First-principles data

c-silicon, Co(i)-C(Si) pair, total magnetic moment 2 μB for q = +1 and 1 μB for q = 0 by r²SCAN (remark: the pair isn't bound at some charges; one charge would lose its carrier to a band; from an extrapolated curve; such barriers missed their lab check, and real ones can be far lower) => classical electron-capture energy barrier from the crossing of the configuration-coordinate curves, initial charge +1 0.26 eV, activation barrier for capture of an electron at charge +1, Marcus model 0.39 eV, classical h⁺ capture barrier (CCD curve crossing, q_initial = 0) 0.06 eV, Marcus hole-capture barrier, q = 0 0.06 eV
wurtzite ZnO (P63mc), interstitial O, net spin 1 μB at charge +1 and 0 μB at charge 0 by DD-r2SCAN (remark: such barriers missed their lab check, and real ones can be far lower) => classical electron-capture energy barrier from the crossing of the configuration-coordinate curves, initial charge +1 0.14 eV, activation barrier for capture of an electron at charge +1, Marcus model 0.25 eV, classical h⁺ capture barrier (CCD curve crossing, q_initial = 0) 0.00 eV, Marcus hole-capture barrier, q = 0 0.01 eV
rutile (titanium dioxide), Ir(Ti), total magnetic moment 2 μB for q = +1 and 1 μB for q = 0 by HISS (remark: depends on the cell's size; the host also self-traps holes; such barriers missed their lab check, and real ones can be far lower) => classical h⁺ capture barrier (CCD curve crossing, q_initial = 0) 0.35 eV, Marcus hole-capture barrier, q = 0 0.36 eV
β-Si3N4 (P63/m), O on N's site next to a vacancy of N, on the N site with 3 Si neighbours at a mean 1.73 Å and the N site with 3 Si neighbours at a mean 1.74 Å, net spin 0 μB at charge 0 and 1 μB at charge -1, in a metastable form at charge -1 by DD-r2SCAN (remark: from an extrapolated curve; such barriers missed their lab check, and real ones can be far lower) => classical electron-capture energy barrier from the crossing of the configuration-coordinate curves, initial charge 0 0.25 eV
ordered Hf0.5Zr0.5O2 (#7), Ag(Hf), total magnetic moment 1 μB for q = 0 and 0 μB for q = -1 by HISS (remark: the host also self-traps holes; from an extrapolated curve; such barriers missed their lab check, and real ones can be far lower) => classical h⁺ capture barrier (CCD curve crossing, q_initial = -1) 0.07 eV
MgO (Fm-3m), Rh on Mg's site, net spin 1 μB at charge +2 and 0 μB at charge +1 by HISS (remark: the carrier changes its orbital on the way; from an extrapolated curve; such barriers missed their lab check, and real ones can be far lower) => classical h⁺ capture barrier (CCD curve crossing, q_initial = +1) 0.00 eV
monoclinic zirconium dioxide (#14), As(Zr), total magnetic moment 1 μB for q = 0 and 0 μB for q = -1 by HSE06 (remark: one charge is never the lowest (negative U); the host also self-traps holes; such barriers missed their lab check, and real ones can be far lower) => classical h⁺ capture barrier (CCD curve crossing, q_initial = -1) 0.29 eV, Marcus hole-capture barrier, q = -1 0.10 eV
w-aluminum nitride, Al(i), total magnetic moment 0 μB for q = +1 and 1 μB for q = 0 by DD-r2SCAN (remark: such barriers missed their lab check, and real ones can be far lower) => classical electron-capture energy barrier from the crossing of the configuration-coordinate curves, initial charge +1 0.00 eV, activation barrier for capture of an electron at charge +1, Marcus model 0.00 eV